First-principles data

formula & space group & method & phosphorus phonon band centre [cm-1] & sulfur phonon band centre [cm-1] \\
\hline
P2S3 & Pmn21 & r2SCAN+rVV10 & 302 & 245 \\